crystal, space group, case, method, V/N [Å³/atom]
ZrNb₂WC₄, C2/m, -, SOGGA11, 11.4
Cd₂Hg₂ZnSe₅, I-4m2, uniaxial [001] strain of -2%, Stillinger-Weber (force field), 26.6
CuPd₅Cd₂, I4/mmm, -, PBEsol, 15.2
RuOCl2, Immm, at 4 GPa, rVV10, 17.1
CdZn₅Se₄Te₂, P31m, -, SevenNet-l3i5 (machine-learned potential), 26.6
Ca₂LaPt₂PdGa₃, Amm2, external pressure of 9 GPa, r2SCAN, 18.8
Ta₄Ti₅, I4/mmm, -, PBEsol, 17.0
Y₂PdMn₃Al₄, P-4m2, -, r2SCAN, 19.0
Co₂CuAl₃, P4/mmm, "biaxial ε_∥ = +1.5%, (100) plane", PET-OMat-S (machine-learned potential), 12.4
Fr₂PdF₅, P4/mmm, "biaxial ε_∥ = -0.5%, (001) plane", PET-MAD-S 1.6 (machine-learned potential), 21.8
B2 IrAl, Pm-3m, -, r2SCAN, 13.4
Pd₃Cu₃Au₂, Cmmm, -, r2SCAN, 14.4